Crystal & Symmetry & Case & Theory & κ$_{lat}$ [W m-1 K-1] & Isotopically pure lattice thermal conductivity [W m-1 K-1] & Lattice thermal conductivity κ$_{L}$ for 100 nm grains [W m-1 K-1] & Thermal diffusivity α (lattice only) [mm²/s] & Constant-volume volumetric heat capacity ρc_v [MJ/(m³ K)] & Heat-capacity-weighted anharmonic linewidth (% of frequency) \\
\hline
trigonal SrMg$_{2}$Sb$_{2}$ & P$\bar{3}$m1, no. 164 & calculated at 300 K & r2SCAN+rVV10 & 8.1 & 8.3 & 5.2 & 6.2 & 1.31 & 0.89 \\